Calculated properties

Y₂MnCrO₆ (space group P2₁/c)
functional: DFT-HSE06
theoretical least direct gap: 2.73 eV

CeNiPN (space group P4/nmm)
functional: DFT-HSE06
theoretical band gap: 0.00 eV

Pd6Al (space group R-3m)
functional: DFT-r2SCAN
interband ε2 (0.5 eV): 118
interband ε2 (0.75 eV): 47
interband ε2 (1 eV): 38
interband ε2 (1.25 eV): 29
interband ε2 (1.5 eV): 24
interband ε2 (2 eV): 17

Pd₅SnP (space group P4/mmm)
functional: DFT-r2SCAN
electrons per atom (filled shells, P 3p): 3.5
band centre from the Fermi level (filled shells, P 3p): -5.56 eV